First-principles data

Formula, System, Method, Remark, Result
one Mg atom filling a single Si vacancy in the uppermost plane of the Co/Si-terminated CoSi (100) facet, -, RPBE on rescaled rev-vdW-DF2 geometries, the same calculation in rev-vdW-DF2 missed its lab check on pure metals; the clean slab may be magnetic, reaction energy ΔE for host + Mg(s) → Mg-substituted host + Si(s) 0.84 eV
Sc_Mo defect 5.0 Å beneath the Si-terminated surface of tetragonal MoSi₂(112), -, BEEF-vdW on rescaled rev-vdW-DF2 geometries, the same calculation in rev-vdW-DF2 missed its lab check on pure metals, reaction energy ΔE for host + Sc(s) → Sc-substituted host + Mo(s) 1.46 eV
Al in place of one Zr atom 1.1 Å below the Si-terminated ZrSi2(021) surface, axes c < a < b, RPBE on rescaled rev-vdW-DF2 geometries, the same calculation in rev-vdW-DF2 missed its lab check on pure metals, reaction energy ΔE for host + Al(s) → Al-substituted host + Zr(s) 2.64 eV
single arsenic solute atom on a substitutional site 5.2 Å below the (111) surface of molybdenum, -, RPBE on rescaled rev-vdW-DF2 geometries, the same calculation in rev-vdW-DF2 missed its lab check on pure metals, E_form(As_Mo) with respect to AsH₃(g) − 3/2 H₂(g) and solid Mo 0.38 eV
single titanium solute atom on a substitutional site 3.8 Å below the (100) surface of iridium, -, rev-vdW-DF2, "this method missed its lab check on pure metals; the real surface reconstructs, unlike this one", reaction energy ΔE for host + Ti(s) → Ti-substituted host + Ir(s) -2.40 eV
Ag_Al defect 4.2 Å beneath the Al/Ni-terminated (110) surface of NiAl, -, r²SCAN+rVV10 on rescaled rev-vdW-DF2 geometries, the same calculation in rev-vdW-DF2 missed its lab check on pure metals, reaction energy ΔE for host + Ag(s) → Ag-substituted host + Al(s) 1.91 eV
one silver atom incorporated on the cobalt sublattice of CoAl at 4.1 Å below the Al/Co-terminated (110) face, -, r²SCAN+rVV10 on rescaled rev-vdW-DF2 geometries, the same calculation in rev-vdW-DF2 missed its lab check on pure metals; the slab may have a lower magnetic state, substitution energy of Ag for Co relative to solid Ag and ferromagnetic bulk Co 2.12 eV
Al on W's site in amorphous W4N, mean over sites, DFT (r2SCAN), not checked against measurements; a learned potential made the glass, substitution energy relative to bulk Al and bulk W -0.50 eV